Computed values

Compound, Symmetry, System, Method, Result
CaZr2N3, Pnma, (101)-oriented surface, r2SCAN, work function 1.47 eV
Ta2V3Mn, R-3m, "(02-21)-oriented surface, no spin", PBEsol, work function 4.42 eV
Hf4AlN2, Cmcm, -, r2SCAN, ρ_calc 12.07 g/cc; E_compound − E_competing phases 71 meV per atom; cohesive energy per atom 6.74 eV atom⁻¹; electronic density of states at the Fermi level N(EF) 0.35 per eV per atom
TlTiTaO5, Pnma, -, HSE06, E_form -2.65 eV atom⁻¹